| formula | symmetry | case | theory | remark | result |
|---|---|---|---|---|---|
| KAsS2 | R-3, rhombohedral | - | r2SCAN+rVV10 | - | shear modulus μ 8 GPa; Young's modulus 22 GPa |
| Cd7Zn24AlPTe31 | R3m | - | HSEsol | - | E_form -0.56 eV per atom |
| K3AgHgSb2 | Pc | - | DFT (r2SCAN) | - | bulk modulus 13 GPa |
| Ag16Mg7SnGe8Se32 | P-4, tetragonal | - | HSEsol | - | E_form -0.51 eV per atom |
| NaLiCdSnS4 | P2/m, monoclinic | - | HSE06+D3 | - | calculated lowest direct bandgap 1.48 eV; calculated fundamental gap including spin–orbit effects 1.33 eV; ρ 4.31 g/cc; signed distance to the hull of all other phases (positive above) 31 meV per atom |
| CaZr3N4 | Pm-3m, cubic | - | r2SCAN+rVV10 | - | ρ 6.23 g/cc; signed distance to the hull of all other phases (positive above) 59 meV per atom; cohesive energy 6.79 eV per atom; Fermi-level density of states 0.20 per eV per atom |
| Cu2ReBr6 | P-3, trigonal | - | r2SCAN+rVV10 | - | E_form -0.36 eV per atom |
| Hf2Pt2In | P4_2/mnm, tetragonal | - | DFT (r2SCAN) | - | net magnetic moment μ 0.00 Bohr magnetons per atom |
| Ra2CeO4 | I4/mmm, tetragonal | - | hybrid DFT (HSE06) | - | calculated lowest direct bandgap 4.29 eV; calculated fundamental gap including spin–orbit effects 3.86 eV |
| BiCd2Br2 | P21/c | - | hybrid DFT (HSE06) | - | calculated VBM–CBM gap 0.83 eV |
| Mg2SiO4 | R-3 | - | derived from a search for surface states (r2SCAN) | - | surface-to-bulk band gap ratio (semilocal DFT) 87 % |
| Cu2ReCl6 | P321, trigonal | (10-11) slab, slab: large | the study of adsorption in HSE06+D4 (starting from r2SCAN+rVV10's structures) | - | ΔE_ads(CO) at the HSE06-D4 level -0.88 eV |
| LiSc4Fe3Ir8 | Pm-3m | - | DFT (r2SCAN) | - | largest atom-resolved magnetic moment 3.53 Bohr magnetons; magnetization 0.66 T; absolute DOS spin polarization at E_F 48 %; energy change from FM to the most stable non-FM ordering 87 meV per magnetic atom |
| Ge34Sb5 | P-1, triclinic | - | r2SCAN+rVV10 | - | E_form 0.06 eV per atom |
| CuAu3Sb4P8F48 | P1 | - | HSE06+D3 | - | average volume per atom 16.1 Å³ per atom |
| Sc2Zr2Tl4C3 | P-3m1, trigonal | (0001) slab | RPBE | on (0001), next to Tl | E_a(H2(g) dissociative adsorption, RPBE) 1.85 eV; DFT-RPBE transition state energy for dissociative chemisorption of H2 1.85 eV; RPBE dissociative adsorption energy of H2 (adjacent fragments) 1.54 eV |
| Li2Nd2Ge3 | Cmcm, orthorhombic | (112) slab | DFT (r2SCAN) | - | surface formation energy 0.98 J m-2 |
| KTaSi2O7 | P4bm, tetragonal | - | DFT (r2SCAN) | - | ρ 4.18 g/cc; signed distance to the hull of all other phases (positive above) -2 meV per atom; cohesive energy 6.47 eV per atom |
| Na7Be8MnSiO4(AsO4)7 | I-4, tetragonal | (112) slab | DFT (r2SCAN) | - | surface formation energy 0.93 J m-2 |
| Na2Ti4O9 | C2/m | - | DFT (r2SCAN) | - | average volume per atom 11.6 Å³ per atom |
| MoCrAl3Si | C2, monoclinic | - | DFT (r2SCAN) | - | energy change from FM to the most stable non-FM ordering -43 meV per magnetic atom |
| Pb3SnTe4 | Pmm2, orthorhombic | (100) slab | r2SCAN+rVV10 | - | surface formation energy 0.43 J m-2 |
| Mo2Tc2O13 | Cmc21 | - | r2SCAN+U+rVV10 | - | E_form -1.61 eV per atom |
| NdTbGaAlO6 | P2_1, monoclinic | - | hybrid DFT (HSE06) | - | average volume per atom 10.9 Å³ per atom |